DFT results

| formula | symmetry | method | unscreened plasma energy of free electrons [eV] | lowest plasmon [eV] | width of clear window above plasmon [eV] | sunlight absorbed by an opaque piece [%] | daylight through a 10 nm film [%] | mean interband ε2 from 800 to 2500 nm |
|---|---|---|---|---|---|---|---|---|
| Sr2ScSnO6 | Fm-3m | r²SCAN | 1.87 | 1.25 | 4.87 | 79 | 98 | 1.3 |